Calculations on TiO2 (space group P3221) (+1.6% biaxial strain in the (0001) plane) with Buckingham (force field) yield a minimum optical phonon frequency ω$_{min}$ at the Γ point (imaginary modes negative) of 60.47 cm-1.

Calculations on ZnSe (space group P4/nmm) (+3% biaxial strain in the (001) plane) with PET-MAD-S 1.6+D3(BJ) (machine-learned potential) yield a minimum optical phonon frequency ω$_{min}$ at the Γ point (imaginary modes negative) of 74.09 cm-1.

With rVV10, we obtain for SnPBr (space group #156) a minimum optical phonon frequency ω$_{min}$ at the Γ point (imaginary modes negative) of 27.98 cm-1.

With PET-OMat-S (machine-learned potential), we obtain for MoV$_{4}$NbC$_{6}$ (space group #187) a minimum optical phonon frequency ω$_{min}$ at the Γ point (imaginary modes negative) of 71.89 cm-1.

With SevenNet-l3i5 (machine-learned potential), we obtain for ReW$_{3}$O$_{12}$ (space group #25) a minimum optical phonon frequency ω$_{min}$ at the Γ point (imaginary modes negative) of -66.26 cm-1.

Calculations on AlZnScO$_{4}$ (space group #160) with rigid-ion Morse (force field) yield a minimum optical phonon frequency ω$_{min}$ at the Γ point (imaginary modes negative) of 129.8 cm-1.

Calculations on Zr$_{2}$PbBaO$_{6}$ (space group #121) with MACE-MPA-0 (machine-learned potential) yield a minimum optical phonon frequency ω$_{min}$ at the Γ point (imaginary modes negative) of -67.79 cm-1.

Calculations on Nb$_{2}$SnS$_{6}$ (space group #164) with PBE+D3(BJ) yield a minimum optical phonon frequency ω$_{min}$ at the Γ point (imaginary modes negative) of 29.65 cm-1.

Calculations on ordered Sn$_{0.5}$Si$_{0.5}$O$_{2}$ (space group #65) with LDA yield a minimum optical phonon frequency ω$_{min}$ at the Γ point (imaginary modes negative) of 98.23 cm-1.

With PBEsol, we obtain for tetragonal HfO$_{2}$ ((001) in-plane biaxial strain of +2%) a minimum optical phonon frequency ω$_{min}$ at the Γ point (imaginary modes negative) of 47.76 cm-1.

Calculations on YTlO3 (space group R32) with r2SCAN yield a minimum optical phonon frequency ω$_{min}$ at the Γ point (imaginary modes negative) of 103.1 cm-1.

With LDA, we obtain for Al$_{2}$CuLi (space group #225) (at the lattice parameters of LiPdAl$_{2}$) a minimum optical phonon frequency ω$_{min}$ at the Γ point (imaginary modes negative) of 184.4 cm-1.

Calculations on hcp Ag (space group #194) with r2SCAN yield a minimum optical phonon frequency ω$_{min}$ at the Γ point (imaginary modes negative) of 64.46 cm-1.

Calculations on NiSi (space group #59) (-4.5% axial strain along [001] at fixed cross-section) with r2SCAN yield a minimum optical phonon frequency ω$_{min}$ at the Γ point (imaginary modes negative) of 197.1 cm-1.

With PBEsol, we obtain for AgNaIBr (space group #160) a minimum optical phonon frequency ω$_{min}$ at the Γ point (imaginary modes negative) of 43.60 cm-1, an average ε$_{∞}$ of 4.609 and a n$_{avg}$ (long-wavelength limit, mean over directions) of 2.147.

With rVV10, we obtain for SnPbO$_{2}$ (space group #99) a minimum optical phonon frequency ω$_{min}$ at the Γ point (imaginary modes negative) of 95.40 cm-1.